First-principles data

- wurtzite ZnO with Na on 8.33% of the cation sites and Y on 8.33% of the cation sites, stress-free, one quasi-random Zn40Na4Y4O48 cell, uniform polarization reversal through the layered hexagonal structure: HSE06 on r2SCAN+rVV10 geometries theoretical band gap (at the transition state) 2.63 eV
- a (101) superlattice of rutile TiO2 and SnO2, 3 and 1 cation planes in turn, stress-free, space group Pc: PBEsol (remark: not checked against measurements; the rutile cell can't hold a distortion that may lower it) theoretical band gap 2.09 eV
- polar orthorhombic ZrO$_2$ (Pca2₁) with N on 3.12% of anion sites, charge-compensated by vacancies on 1.56% of O sites, Zr$_{32}$O$_{61}$N$_2$ supercell in its lowest-energy orientation, clamped to the +2% biaxially strained (111) plane of the polar phase: PBEsol (remark: not checked against measurements) theoretical band gap (counting any defect levels) 3.27 eV
- Hf$_{0.5}$Zr$_{0.5}$O$_2$ (polar orthorhombic, No. 29) doped with Al and V on 9.38% and 9.38% of the cation sites respectively, 0 GPa, Hf$_{13}$Zr$_{13}$Al$_3$V$_3$O$_{64}$ quasirandom supercell, single configuration: HSE06 on r2SCAN+rVV10 geometries (remark: not checked against measurements) theoretical band gap (counting any defect levels) 3.20 eV